Calculated properties

When monoclinic Ba2Sb2Se5 (space group P2_1/c, No. 14) is calculated with r2SCAN+D3(BJ), the computed band gap is 1.44 eV. We ran PBEsol on tetragonal Cs2CaH2F2 (space group I4/mmm, No. 139) (at p = 4 GPa) and found that its volume is 19.5 Å³ per atom. We ran HSE06 on Hf6MoWCo4 (space group I4/mmm) and found that its energy of formation is -0.01 eV per atom. When In4AlN5 (space group I-4m2) is calculated with MACE-MPA-0+D3(BJ) (machine-learned potential), the energy of formation is -0.30 eV per atom.